Calculated properties

TbBr (terbium monobromide) [R-3m, no. 166], (0001) facet by r²SCAN+D4 -> WF 4.7 eV
Hf2Ge [I4/mcm, no. 140], (312) facet by r2SCAN meta-GGA -> WF 3.9 eV
Pd20Na3P6 [Fm-3m, no. 225], (111) facet by r2SCAN meta-GGA -> WF 4.6 eV
Ru3Al2Ge [P-3m1], (11-20) surface by r2SCAN meta-GGA -> WF 4.7 eV
AlTi2O [P6_3/mmc, no. 194], (10-10) facet by r2SCAN meta-GGA -> WF 3.6 eV
GaPdZr4 [P4/mcc, no. 124], (210) facet by r2SCAN meta-GGA -> WF 3.6 eV
Zr2HfO [Pnna, no. 52], (103) facet by r²SCAN+rVV10 -> WF 3.7 eV
NiSmSi3 [Cmmm, no. 65], (101) facet, spin-restricted by r2SCAN meta-GGA -> WF 3.8 eV